{"formula": "PtSr₂", "sg": "Fm3̄m", "xc": "DFT-PBEsol", "density [g/cm³]": 6.42, "states at Fermi level [per eV per atom]": 0.10}